{"compound": "Sr6RhIr", "space_group": "Amm2", "method": "r2SCAN+rVV10", "average net Bader charge per Sr atom [e]": 0.89, "average net Bader charge per Rh atom [e]": -2.61, "average net Bader charge per Ir atom [e]": -2.72}
{"compound": "NaBi(SO4)2", "space_group": "P2_1/m, no. 11", "method": "r²SCAN", "average net Bader charge per Na atom [e]": 0.92, "average net Bader charge per Bi atom [e]": 2.20, "average net Bader charge per S atom [e]": 4.07, "average net Bader charge per O atom [e]": -1.41}
{"compound": "La3Ru2", "space_group": "R-3c, no. 167", "method": "r²SCAN", "average net Bader charge per La atom [e]": 1.07, "average net Bader charge per Ru atom [e]": -1.60}
{"compound": "Y2PdAl", "space_group": "Fm-3m, no. 225", "method": "r²SCAN", "average net Bader charge per Y atom [e]": 1.56, "average net Bader charge per Pd atom [e]": -1.75, "average net Bader charge per Al atom [e]": -1.37}
{"compound": "K2AcScTe4", "space_group": "P2/m, no. 10", "method": "r2SCAN+rVV10", "average net Bader charge per K atom [e]": 0.79, "average net Bader charge per Sc atom [e]": 1.74, "average net Bader charge per Ac atom [e]": 1.89, "average net Bader charge per Te atom [e]": -1.30}
{"compound": "L21 DyAg2In", "method": "r²SCAN", "average net Bader charge per Dy atom [e]": 1.55, "average net Bader charge per Ag atom [e]": -0.73, "average net Bader charge per In atom [e]": -0.09}
{"compound": "KAcCu2H6", "space_group": "C2/c", "method": "r²SCAN", "average net Bader charge per K atom [e]": 0.80, "average net Bader charge per Ac atom [e]": 2.02, "average net Bader charge per Cu atom [e]": 0.08, "average net Bader charge per H atom [e]": -0.50}
{"compound": "BaAgSb", "space_group": "I4_1md, no. 109", "method": "r2SCAN+rVV10", "average net Bader charge per Ba atom [e]": 1.33, "average net Bader charge per Ag atom [e]": -0.37, "average net Bader charge per Sb atom [e]": -0.96}
{"compound": "Sc3RhGa3", "space_group": "C2/m", "method": "r²SCAN", "average net Bader charge per Sc atom [e]": 1.55, "average net Bader charge per Rh atom [e]": -1.48, "average net Bader charge per Ga atom [e]": -1.05}
{"compound": "ZnBeTe2", "space_group": "Pmc2_1, no. 26", "method": "r2SCAN+rVV10", "average net Bader charge per Zn atom [e]": 0.58, "average net Bader charge per Be atom [e]": 1.55, "average net Bader charge per Te atom [e]": -1.07}
{"compound": "Ca4Y3ScSe8", "space_group": "R-3m, no. 166", "method": "r²SCAN", "average net Bader charge per Ca atom [e]": 1.43, "average net Bader charge per Y atom [e]": 1.77, "average net Bader charge per Sc atom [e]": 1.61, "average net Bader charge per Se atom [e]": -1.58}
{"compound": "CuAu2Zn8", "space_group": "C2/m", "method": "r²SCAN", "average net Bader charge per Cu atom [e]": -0.29, "average net Bader charge per Au atom [e]": -0.91, "average net Bader charge per Zn atom [e]": 0.26}